Simulation summary

formula, space group, theory, remark, bulk modulus divided by modulus of rigidity, longitudinal acoustic velocity [km/s], transverse elastic wave velocity v_t [km/s], mean acoustic wave velocity [km/s], Debye temp. [K], "κ_L,min [W/(m K)]"
Co4Zn5, "I4/mmm, no. 139", r2SCAN, "metallic, and in good metals electrons carry most of the heat", 2.23, 5.11, 2.70, 3.02, 390, 1.1